Computed values

MgAg5Ga6 (C2/m), (010) surface, 4.4 Å film | DFT-r2SCAN | E_surf: 0.88 J m-2
SnVS4 (P21/c, No. 14), (001) facet, 9.3 Å film | vdW-DF-cx (remark: doubtful: it includes the strain energy of another functional's geometry) | E_surf: 0.55 J m-2
FeSrO6I (P312, No. 149), (11-20) facet, 7.8 Å film | PET-OMat-S (machine-learned potential) (remark: not the ground state) | E_surf: 1.13 J m-2
VTi2Ge2 (P4/mbm, No. 127), (100) facet, 13.1 Å film | SevenNet-0 (machine-learned potential) | E_surf: 2.15 J m-2
uranium oxysulphide (P4/nmm, No. 129), (100) facet, 5.6 Å film | SevenNet-l3i5 (machine-learned potential) | E_surf: 0.91 J m-2
Bi2SnIn2Ca (Pmc21, No. 26), (110) facet, 12.7 Å film | DFT-HSE06 (remark: doubtful: it includes the strain energy of another functional's geometry) | E_surf: 0.41 J m-2
In8Al (I4/mmm), (100) surface, 10.1 Å film | DFT-r2SCAN | E_surf: 0.37 J m-2
Co5Se8 (F-43m, No. 216), (001) facet, 14.5 Å film | DFT-PBEsol | E_surf: 0.46 J m-2
NiMg2Si (P63/mmc, No. 194), (10-10) facet, 3.5 Å film | PET-OMat-S (machine-learned potential) | E_surf: 1.16 J m-2
RhTa (P2/m, No. 10), (001) facet, 18.1 Å film | DFT-r2SCAN | E_surf: 2.37 J m-2
In2Mg2Ca2Ba (R-3m, No. 166), (11-20) facet, 12.7 Å film | DFT-r2SCAN | E_surf: 0.75 J m-2
Gd2S3-type Y2O3 (Pnma), (001) surface, 6.4 Å film | DFT-PBEsol | E_surf: 1.47 J m-2; vs experiment: Y2O3 (cubic, Ia-3): mean surface energy 1.66 J/m² (surface enthalpy)
Hg2CuBS4 (I-4, No. 82), (100) facet, 10.9 Å film | r²SCAN+rVV10 | E_surf: 0.79 J m-2
Tl3ClBr2 (Immm, No. 71), (001) facet, 13.7 Å film | DFT-HSE06 | E_surf: 0.12 J m-2
Ag5IrSc6 (Cmmm, No. 65), (010) facet, 21.4 Å film | DFT-PBEsol | E_surf: 1.26 J m-2
Y4Al2O (I4/mmm), (100) surface, 9.1 Å film | DFT-HSE06 (remark: doubtful: it includes the strain energy of another functional's geometry) | E_surf: 1.16 J m-2
La2GaAl5 (Amm2), (010) surface, 13.2 Å film | r²SCAN+SOC (remark: doubtful: it includes the strain energy of another functional's geometry) | E_surf: 1.19 J m-2
CuPtFe (Imm2, No. 44), (100) facet, 4.0 Å film | EAM (force field) | E_surf: 2.62 J m-2
pentavanadium trisilicide (I4/mcm, No. 140), (101) facet, 4.2 Å film | DFT-PBEsol | E_surf: 2.57 J m-2
Ag2SiTe3 (Cmc21, No. 36), (010) facet, 3.8 Å film | DFT-PBEsol | E_surf: 0.25 J m-2
SnAuPd4 (C2/m, No. 12), (110) facet, 10.7 Å film | DFT-HSE06 (remark: doubtful: it includes the strain energy of another functional's geometry) | E_surf: 1.38 J m-2
TaHfGe (P4/nmm, No. 129), (100) facet, 9.5 Å film | PET-MAD-S 1.6 (machine-learned potential) | E_surf: 2.39 J m-2
Ru2CuAl3 (P4/nmm), (100) surface, 8.5 Å film | r²SCAN+SOC | E_surf: 1.97 J m-2
SrHSBr (P63mc, No. 186), (11-20) facet, 11.7 Å film | DFT (LDA) (remark: doubtful: it includes the strain energy of another functional's geometry) | E_surf: 0.37 J m-2